DFT results

V_O near the interfaces of SiO2 on the two polar faces of 4H-SiC, 0.7 Å into the amorphous SiO2 from interface 2, the C face, (000-1), of 4H-SiC against SiO2, at a site bonded to 1 C + 1 Si; TASK (remark: one site in one model; one charge is only metastable; the same calculation in HSE06 missed its lab check); E_t − E_v (+1/0), 4H-SiC -0.74 eV; E_t − E_v (0/-1), 4H-SiC 3.55 eV